First-principles data

Within r²SCAN, AlCa2Ge4Zn3 (P-4m2) is found to have an enthalpy of formation of -0.35 eV per atom.

CoLa2Si2 (C2/m) was studied in r²SCAN, where its average La Bader charge equals 1.36 e, its average Co Bader charge equals -0.59 e and its average Si Bader charge equals -1.06 e.

C6FeMnN6Rb2 (R-3m) was studied in r²SCAN, where its total magnetic moment per atom equals 0.00 μB per atom.

La4PPtS2 (P2/m) was studied in r2SCAN+rVV10, where its average La Bader charge equals 1.63 e, its average Pt Bader charge equals -1.72 e, its average P Bader charge equals -1.83 e and its average S Bader charge equals -1.48 e.

Within r²SCAN, NaCdZr2F11 (C2/m) is found to have a Zr–F nearest-neighbor distance of 1.96 angstrom, a Cd–F nearest-neighbor distance of 2.21 angstrom and a Na–F nearest-neighbor distance of 2.23 angstrom.

Co2GeLaP (I4mm) was studied in r²SCAN, where its electric field gradient (EFG) Vzz at lanthanum nuclei equals -4.39 ×10²¹ V/m², its EFG asymmetry parameter η at the La site equals 0.00, its magnitude of the La quadrupole coupling constant equals 21.9 MHz, its highest La NQR frequency equals 4.69 MHz, its electric field gradient (EFG) Vzz at cobalt nuclei equals -2.54 ×10²¹ V/m² and its EFG asymmetry parameter η at the Co site equals 0.46.

Within r²SCAN, Ga2Mg2Sn (P4/mbm) is found to have a ρλ product along the least favorable axis of 10.7 ×10⁻¹⁶ Ω m².

Within r²SCAN, P2RhTi3 (P-4m2) is found to have a ρλ product along the least favorable axis of 27.5 ×10⁻¹⁶ Ω m².

ordered HgSe0.5S0.5 (P-4m2) was studied in r2SCAN+rVV10, where its L* equals 62, its CIELAB a* equals -2, its b* equals -1 and its chroma C* equals 3.

Within r²SCAN, NaLaW2O8 (I-4) is found to have a La 5d electron count per atom (filled states) of 1.0, a barycentre of the filled part of the La 5d band referenced to the valence band edge Ev of -2.86 eV, a La 4f electron count per atom (filled states) of 0.2, a barycentre of the filled part of the La 4f band referenced to the valence band edge Ev of -1.81 eV, a W 5d electron count per atom (filled states) of 3.1 and a barycentre of the filled part of the W 5d band referenced to the valence band edge Ev of -3.56 eV.

K3PbMn2Cl9 (P-3m1) was studied in r2SCAN+U+rVV10, where its enthalpy of formation equals -1.79 eV per atom.

AuCu3-type UGe3 (Pm-3m) was studied in r²SCAN, where its density of states at the Fermi level equals 0.76 per eV per atom.